[a collision-limit estimate on r2SCAN-D4//PBE0-D3(BJ)] gas-phase reaction B(NMe2)2(OiPr) → B(NMe2)(OiPr) + NMe2 (remark: not checked against measurements): log10 of an upper bound on the high-pressure rate constant in s⁻¹ (200 °C) = -24.6, log10 of an upper bound on the high-pressure rate constant in s⁻¹ (300 °C) = -16.7, log10 of an upper bound on the high-pressure rate constant in s⁻¹ (400 °C) = -11.1
[HSE06 ΔSCF on r2SCAN+rVV10 geometries] amorphous Ta2O5 with 4.7 OH per nm² (remark: its lab check passed, but had no case like this; one small patch, and a learned potential made the glass; the surface is metastable, as it has a lower form): core-level O 1s binding energy (interior line, about 6 Å deep, from the vacuum level, calibrated to one measured line) = 535.32 eV
[ωB97M-V//ωB97X-D3(BJ)] the reactant complex of the gas-phase ligand exchange ZrF4 + SiH3N(CH3)2 → Zr(N(CH3)2)F3 + SiH3F, singlet (remark: not checked against measurements): enthalpy at 298 K relative to the separated reactants = -87.5 kJ/mol
[RPBE on rescaled r2SCAN geometries] TaN (tantalum(III) nitride) (P-6m2, no. 187), freestanding 0.43 nm (0001) film, 3 atomic layers, both faces Ta-terminated, 300 K, current along [11-20] (remark: not checked against measurements; functionals differ widely on its moments): ballistic conductance per width = 7.37 G₀/nm, ballistic conductance per cross-sectional area = 1.31 ×10¹⁵ S/m², ratio to the bulk's ballistic conductance per area = 31.6, ratio to the bulk's conductivity (at the same constant relaxation time) = 25.9, share of the ballistic conductance in the majority spin channel = 33 %
[LAK with a full core hole on r2SCAN geometries] amorphous In-Ga oxide (In:Ga = 1:1), O atom (of a hydroxyl; neighbours In at 2.18 Å (which has 6 O), In at 2.19 Å (6 O); H at 0.981 Å; 0.98 Å from the defect) at interstitial H (charge +1; as a hydroxyl; nearest metals In at 2.7 Å, In at 2.7 Å, In at 2.7 Å, Ga at 3.0 Å and In at 3.3 Å) (remark: such values missed their lab check; a learned potential made the glass): shift of the onset of the O K-edge absorption (relative to the same atom without the defect) = 1.77 eV, shift of the centroid of the O K-edge absorption (relative to the same atom without the defect) = 1.08 eV
[ωB97M-V/SMD//B3LYP-D4 with no outer waters] [Au(SO3)2]3- in aqueous media, linear, singlet, ligand bound by 2 S; ligand, in any protonation state: sulfite: HOMO energy = -8.143 eV, LUMO energy (may be a diffuse state) = 0.995 eV, continuum solvation energy = -1638.0 kJ/mol, dipole moment (about the center of mass) = 0.11 D
[r2SCAN+rVV10] 4H-SiC(0001), with one H on each top Si atom, after adsorbing 2.0 HF per nm², 0.98 nm² cell (remark: a rebuilt layer, which a real surface needn't reach; on the hexagonally stacked one of this polytype's two terraces; this method missed its lab check on level shifts): shift of the vacuum level from the unmodified surface (against the potential deep in the slab) = 0.22 eV
[TASK on r2SCAN geometries] GaAs (space group F-43m) doped with 3.4×10²⁰ cm⁻³ Si occupying 1.56% of the As sublattice, periodic array of neutral dopants, at the undoped r2SCAN lattice, no spin-orbit coupling (remark: the same calculation in HSE06 missed its lab check): rise of the absorption edge = 0.253 eV, optical effective mass of the holes = 0.393 m_e, unscreened plasma energy = 1.10 eV
[r2SCAN + transition-state theory with a kT/h prefactor] SiO2 layer on Si(001), Si dangling bond (backed by three Si, a model of the Pb1 centre) near the interface, 0.6 Å into the Si from interface 2, total charge 0, reaction: Si-H + H2O → Si-OH + H2 (remark: one path at one site in one model; not checked against measurements): log10 of the zero-point-corrected forward rate per second (at 125 °C) = -3.9, log10 of the zero-point-corrected forward rate per second (at 400 °C) = 3.2
[PBEsol on rescaled r2SCAN geometries] NiAl (nickel monoaluminide) (Pm-3m, no. 221), freestanding 0.81 nm (110) film, 4 atomic layers: density of states at the Fermi level = 0.506 states/(eV atom)
[r2SCAN+rVV10//rev-vdW-DF2] reaction Si2H6* + Cl* → SiH3SiH2* + HCl* on Si-terminated ZrSi2(021) (axes c < a < b) (remark: not checked against measurements; a pose with a barely broken bond is lower): reaction energy (each species adsorbed separately) = 0.64 eV
[r2SCAN meta-GGA] Co solute at the Σ9 (114)[1-10] STGB in bcc W, substituting for W, 2.35 solute atoms per nm²: shortest Co-W distance = 2.47 Å, Bader charge of the Co solute = -0.59 e, expansion normal to the boundary, relative to the clean one = -0.19 Å
[ωB97M-V//PBE0-D3(BJ)] gaseous NbBr3: energy of the broken-symmetry singlet relative to the triplet = 19.2 kJ/mol
[LDA on r2SCAN+rVV10 geometries] a free-standing (111) film of 8 cation layers cut from monoclinic (P21/c) ZrO2, with 4 × (O replaced by 2 F) on each face per 49 Å² cell (remark: not checked against measurements): surface energy (mean of both faces, relative to the crystal and free HF and H2O at 0 K) = -0.9 J/m2, energy relative to the bulk monoclinic (P21/c) phase and free HF and H2O at 0 K = -168.8 meV per cation, energy change from the bare film (per O replaced by 2 F, taking up HF and giving off H2O, negative if favorable) = -1.847 eV, magnitude of the difference between its faces' vacuum levels = 0.00 eV
[PBEsol (partly with r2SCAN force constants) + T-matrix and Boltzmann transport] MgO (magnesium monoxide), Ni interstitial defect, neutral, 1e20 defects/cm³ (remark: the same calculation in r2SCAN missed its lab check; rough, as an atom is too loosely held to be harmonic): mean phonon-defect scattering rate from the force-constant change alone (2 THz) = 510 ns⁻¹, mean phonon-defect scattering rate from the force-constant change alone (3 THz) = 220 ns⁻¹, mean phonon-defect scattering rate from the force-constant change alone (4 THz) = 200 ns⁻¹, mean phonon-defect scattering rate from the force-constant change alone (6 THz) = 190 ns⁻¹, mean phonon-defect scattering rate from the force-constant change alone (8 THz) = 200 ns⁻¹, mean phonon-defect scattering rate from the force-constant change alone (12 THz) = 270 ns⁻¹
[HSE06 on r2SCAN geometries] amorphous In-Ga-Zn oxide (In:Ga:Zn = 1:2:1), O atom (bonded to 1 In, 2 Ga and 1 Zn; 3.22 Å from the defect) at an O vacancy (charge +2; the missing O was bonded to 1 Ga and 3 Zn; nearest metals Zn at 2.2 Å, Zn at 2.4 Å, Ga at 2.7 Å, Zn at 2.9 Å and In at 3.5 Å) (remark: such values missed their lab check; a learned potential made the glass): quadrupole coupling C_Q of ¹⁷O = 1.50 MHz
[harmonic transition-state theory on optB88-vdW//rev-vdW-DF2] dissociation of SiCl2I2* into SiClI2* and Cl* on Si-terminated hexagonal MoSi2(10-11) (remark: the same calculation in rev-vdW-DF2 missed its lab check on barriers; an earlier saddle may be higher): log10 of the forward rate constant in s⁻¹ (200 °C) = 8.1, log10 of the forward rate constant in s⁻¹ (300 °C) = 9.0, log10 of the forward rate constant in s⁻¹ (400 °C) = 9.6, log10 of the reaction probability per collision from the gas (300 °C) = -2.0
[DD-PBE0 on HSE06 geometries] bixbyite diindium trioxide, Ni substituting for In, charge 0, spin 1/2, on the In site with 6 O at a mean 2.18 Å, about Ci symmetry: net spin on all the In atoms = 0.01 electrons, net spin on all the Ni atoms = 0.99 electrons, net spin on all the O atoms = 0.00 electrons
[optB88-vdW//r2SCAN+rVV10] bare Cu(111) slab, reaction triazole → C2H2N3* + H* (by N-H scission; triazole = 1,2,4-triazole), 0.88 nm² cell (remark: r2SCAN+rVV10 missed its lab check on barriers): activation barrier (from the adsorbed state) = 1.08 eV, transition-state energy (relative to the separated reactants) = 0.28 eV
[scalar-relativistic LDA] an isolated pair of neutral Ru and Pt atoms, lowest electronic state found, relative to the separate atoms (remark: not checked against measurements): interaction energy (0.9 Å apart) = 408.9 eV, interaction energy (1 Å apart) = 244.7 eV
[r2SCAN meta-GGA] α-quartz silicon(IV) oxide, C–Ge complex (C(O)–Ge(Si)), charge -2, C1 symmetry, atom: the defect's C, with 2 Si and 1 Ge as neighbours: on-site force constant (stiffest axis, with all other atoms held) = 45.0 eV/Å², on-site force constant (middle axis, with all other atoms held) = 38.1 eV/Å², on-site force constant (softest axis, with all other atoms held) = 6.05 eV/Å²
[r2SCAN+rVV10] one Ag atom on suspended single-layer 1H-MoSe2 with two adjacent Se2 double vacancies, each an empty column (remark: this method missed its lab check): binding energy (at its deepest site, against the free atom, positive if bound) = 2.62 eV, energy relative to the free atom (at the transition state for passing through) = -1.37 eV, energy relative to bulk Ag (at its deepest site) = 0.54 eV, energy relative to bulk Ag (at the transition state for passing through) = 1.79 eV, energy relative to an adatom on the pristine sheet (at its deepest site) = -1.78 eV, energy relative to an adatom on the pristine sheet (at the transition state for passing through) = -0.53 eV
[RPBE//rev-vdW-DF2] SiICH2CHCH2(ads) on the mixed Ni–Si termination of NiSi(010) (unit cell edges b < a < c) (remark: the same calculation in rev-vdW-DF2 missed its lab check): formation energy (against CH4(g), SiH4(g), HI(g) and H2(g)) = 1.47 eV
[rev-vdW-DF2//r2SCAN+rVV10] periodic bulk crystal of HfF4 (C2/c), etch reaction HfF4(s) + 2 NH3(g) → HfF4(NH3)2(g) (remark: only r2SCAN+rVV10 has a lab check's verdict): overall reaction energy per atom removed = 0.20 eV